Simulation summary

According to BLYP, Ti₅WCo₄ in No. 123 (at a pressure of 10 GPa) has a mean density of states in a window of roughly ±0.2 eV centred on EF of 1.019 states/eV per atom.
According to BEEF-vdW, Fe₇Ni₂ in No. 164 has a theoretical VBM–CBM gap of 0.00 eV.
According to LDA, GaAl₅As₆ in No. 25 (+2.4% biaxial strain in (001), no Poisson relaxation) has an energy relative to the unstrained structure of 12.96 meV per atom and a direction-averaged in-plane stress σip (positive for tension) of 3.704 GPa.
At the HSE level, AgAu₃Sb in No. 15 shows a mean density of states in a window of roughly ±0.2 eV centred on EF of 0.297 states/eV per atom.